DFT results

GGA-PBEsol gives Sb substituting for Al in Nb2AlC MAX phase (P63/mmc) (1 in 8) (remark: doubtful) a substitutional energy of 0.37 eV. r2SCAN meta-GGA predicts that a substitutional In impurity at the Al site in Sc2GaAlN4 (scandium gallium aluminum nitride) (P2/m) (1/4 substitution) has a substitutional energy of 3.35 eV. r2SCAN+SOC predicts that a substitutional Pb impurity at the Bi site in LaSc2BiO6 (lanthanum scandium bismuth oxide) (Pmm2) (1/4 substitution) (remark: doubtful: it includes the strain energy of another functional's geometry) has a substitutional energy of 1.38 eV. r2SCAN meta-GGA predicts that I substituting for Br (site 2 of 2) in Tl2InBiBr6 (R3) (1 in 18) has a substitutional energy of 0.43 eV.